First-principles data

orthorhombic PdSi, (100)-oriented surface, 5.6 Å film | PBE (remark: doubtful: it includes the strain energy of another functional's geometry) | surface formation energy: 1.45 J/m^2